Computed values

## Na4RbCs3Se2Te2 (I4mm)
PET-MAD-S 1.6 (machine-learned potential) results
G_VRH: 9.59 GPa
Hill-averaged Young's modulus: 24.39 GPa
Γ-point frequency of the computational cell's topmost phonon branch: 203.6 cm-1
mixing enthalpy with respect to P4mm Rb2Na2SeTe and P4mm Cs2Na2SeTe: 0.936 meV per atom
VRH Poisson's ratio: 0.271
speed of sound (longitudinal, polycrystalline): 2.834 km s⁻¹

## Ga2Al2P3Sb (C2)
GFN1-xTB (tight binding) results
G_VRH: 34.46 GPa
Hill-averaged Young's modulus: 88.78 GPa
VRH Poisson's ratio: 0.288
calculated Vickers hardness (empirical relation): 5.203 GPa
speed of sound (longitudinal, polycrystalline): 5.586 km s⁻¹
isotropic aggregate VS: 3.046 km s⁻¹

## Sn5C3Ge2 (I-4m2)
PET-OMat-S (machine-learned potential) results
G_VRH: 35.30 GPa
Hill-averaged Young's modulus: 91.64 GPa
stiffness matrix element C11: 119.8 GPa
stiffness matrix element C12: 46.30 GPa
stiffness matrix element C13: 62.32 GPa
stiffness matrix element C33: 99.37 GPa

## La3ZnO (Pm-3m)
SevenNet-l3i5 (machine-learned potential) results
G_VRH: 18.11 GPa
Hill-averaged Young's modulus: 48.88 GPa
stiffness matrix element C11: 86.06 GPa
stiffness matrix element C12: 38.41 GPa
stiffness matrix element C44: 15.05 GPa
VRH Poisson's ratio: 0.350

## Ba2CN2Cl2 (C2/m)
SevenNet-0+D3(BJ) (machine-learned potential) results
G_VRH: 10.66 GPa
Hill-averaged Young's modulus: 29.26 GPa
Γ-point frequency of the computational cell's topmost phonon branch: 2042 cm-1
VRH Poisson's ratio: 0.373
speed of sound (longitudinal, polycrystalline): 3.766 km s⁻¹
isotropic aggregate VS: 1.697 km s⁻¹

## MgMoNi2C (P4/mmm)
PET-OMat-S (machine-learned potential) results
G_VRH: 85.21 GPa
Hill-averaged Young's modulus: 220.6 GPa
stiffness matrix element C11: 286.5 GPa
stiffness matrix element C12: 121.5 GPa
stiffness matrix element C13: 82.24 GPa
stiffness matrix element C33: 487.4 GPa

## Zr2Ag2GaAl (P-6m2)
MACE-MPA-0 (machine-learned potential) results
G_VRH: 57.11 GPa
Hill-averaged Young's modulus: 144.2 GPa
stiffness matrix element C11: 206.6 GPa
stiffness matrix element C12: 80.11 GPa
stiffness matrix element C13: 62.31 GPa
stiffness matrix element C33: 124.0 GPa

## Cu2AgB (R3m)
PET-OMat-S (machine-learned potential) results
G_VRH: 21.49 GPa
Hill-averaged Young's modulus: 60.77 GPa
stiffness matrix element C11: 133.9 GPa
stiffness matrix element C12: 105.2 GPa
stiffness matrix element C13: 104.9 GPa
stiffness matrix element C33: 171.6 GPa